When Al5P4Sb (Imm2) is calculated with revPBE+D3(BJ) (remark: doubtful: it includes the strain energy of another functional's geometry), the formation energy is -0.38 eV/atom.
When Pt3NiGeSi3 (Pm) (-2% strain applied along the [100] axis) is calculated with MACE-MPA-0 (machine-learned potential), the cell volume per atom is 14.8 Å^3/atom.
When TeSe (P4/mmm) (-2.25% uniaxial strain along [110], other dimensions held) is calculated with DFT-PBEsol (remark: without LO-TO splitting), the highest phonon wavenumber at q = 0 (without LO–TO splitting) is 166 1/cm.
When NdNi8SiP4 (Pmmn) is calculated with DFT-PBE, the a is 3.635 Å, the unit cell dimension b is 10.34 Å and the unit cell dimension c is 9.457 Å.
We ran DFT-PBE on hafnium titanate (P2/c) (-1% strain applied along the [001] axis) (remark: doubtful: the differences between the cells may be largely numerical noise or rounding) and found that its conduction-band effective mass is 3.76 m_0.
We ran vdW-DF-cx on NaMnBi (P4/nmm) ((110)-plane biaxial strain: +0.75%) and found that its maximum local spin moment is 4.172 μ_B. When unstrained NaMnBi (PbFCl type, P4/nmm) is measured, the ordered moment is 4.58 μB (for Mn, extrapolated to 0 K).
We ran GFN1-xTB (tight binding) on W3MoSe8 (Pmm2) ((010)-plane biaxial strain: +1.5%) and found that its cell volume per atom is 19.5 Å^3/atom.
We ran PBE+D3(BJ) on Sb2SSeTe (R3m) ((0001)-plane biaxial strain: -0.75%) and found that its cell volume per atom is 26.7 Å^3/atom.